DFT results

crystal & symmetry & case & measured & method & remark & theoretical bandgap energy [eV] \\
\hline
HgSe & Pmn21 & - & HgSe (F-43m): band gap 0.0 eV (zero-gap material) & DFT-r2SCAN & - & 0.43 \\
Mg1 N2 V1 (11-20) surface & R-3m & thickness t = 8.7 Å & - & DFT-PBEsol & - & 0.00 \\
Co1 Ni1 Si2 V2 & R-3m & - & - & DFT-PBEsol & - & 0.00 \\
ZrSnSe4 & Imm2 & sheet, 2 layers & - & DFT (LDA) & - & 0.00 \\
rubidium nickel tribromide & P6_3/mmc & - & - & HISS & not the ground state & 4.05 \\
Ag3 Sc3 Se2 Te4 & C2/m & - & - & GW (G₀W₀@r2SCAN) & - & 1.25 \\
Y3AsS2 & P-3m1 & (10-10) surface, 10.2 Å film & - & DFT-PBEsol & - & 0.00 \\
SnReS4 & Pmma & sheet, 2 layers & - & DFT-r2SCAN & - & 0.00 \\
Cu1 Mg6 Zn1 (100) surface & I4/mmm & thickness t = 6.6 Å & - & HISS & - & 0.00 \\
Au1 Hf4 N2 Zn1 (11-20) surface & P-6m2 & thickness t = 4.8 Å & - & DFT-r2SCAN & - & 0.00 \\
Bi4 Cs1 Ni2 Rb3 & Amm2 & - & - & DFT-HSE06 & - & 0.73 \\
N1 Zr3 & R-3c & - & - & r2SCAN+D3(BJ)-ATM & - & 0.00 \\
TaWCo4 & P-3m1 & - & - & DFT-r2SCAN & - & 0.00 \\
ordered Rb0.5K0.5C & Pnma & - & - & DFT-HSE06 & - & 5.03 \\
Al4 Co1 Ti1 & Amm2 & - & - & DFT-HSE06 & - & 0.00 \\
Co1 Pd2 & C2/m & - & - & HSE03 & - & 0.00 \\
Cu2 Se2 Sr1 (10-11) surface & P-3m1 & thickness t = 9.5 Å & - & WC & - & 0.69 \\
BaAu6Ge & R-3m & - & - & DFT-PBEsol & - & 0.00 \\
V2NiSi2 & C2/m & (001) surface, 15.2 Å film & - & HSE03 & - & 0.00 \\
MnFeCoNi & I-4m2 & (100) surface, 6.9 Å film & - & HSEsol & - & 0.00 \\
Mo2 Ti3 Zn1 & - & (101)-oriented slab, ~9 Å thick ({310} of the parent cubic lattice), outermost Ti replaced by Zr & - & DFT-r2SCAN & - & 0.00 \\
vanadium(II) oxide (001) surface & P4/nmm & thickness t = 8.9 Å & - & mBEEF & - & 0.00 \\
Ca2Au2Zn & P4/mbm & (100) surface, 3.7 Å film & - & DFT-HSE06 & - & 0.00 \\
Ga1 Si2 Y2 & - & (100)-oriented slab, around 8 Å in thickness, indices relative to the ordered structure's axes, outermost Y exchanged for Lu & - & DFT-HSE06 & - & 0.00 \\